DFT results

r²SCAN run on BaLa4Ag5 [P4/mmm] finished: magnetic moment = 0.00 μB per atom
r²SCAN run on Ca2Mg3Ag9 [C222] finished: magnetic moment = 0.00 μB per atom
r²SCAN+rVV10 run on AgTe3 [Im-3m] finished: magnetic moment = 0.00 μB per atom
r²SCAN+rVV10 run on ThCr2Ge2C [P4/mmm] finished: magnetic moment = 0.00 μB per atom
r²SCAN run on CsZnP [P6_3/mmc] finished: magnetic moment = 0.00 μB per atom
r²SCANh run on GeSi2S6 [C2/c] finished: magnetic moment = 0.00 μB per atom
r²SCAN+rVV10 run on LiCd2GaTe4 [I-4] finished: magnetic moment = 0.00 μB per atom
r²SCAN run on Ba24FeZr5O36 [P1] (remark: the magnetic order is undecided) finished: magnetic moment = 0.06 μB per atom
r²SCAN run on Pd5Sn [Cmme] finished: magnetic moment = 0.00 μB per atom
r²SCAN run on Cs2GeTe3O12 [R-3m] finished: magnetic moment = 0.00 μB per atom
HSE06 run on PrB2O4Cl [P-1] (remark: 4f moments left out) finished: magnetic moment = 0.00 μB per atom
r²SCAN run on KLiF2 [P4/nmm] finished: magnetic moment = 0.00 μB per atom
r²SCAN run on HfTi2AlN [Cmcm] finished: magnetic moment = 0.00 μB per atom
r²SCAN+D4 run on BiO(NO3) [Pcca] finished: magnetic moment = 0.00 μB per atom
r²SCAN+rVV10 run on Cu2CdGeTe3S [Cm] finished: magnetic moment = 0.00 μB per atom
r²SCAN run on Hf2S3 [C2/m] finished: magnetic moment = 0.00 μB per atom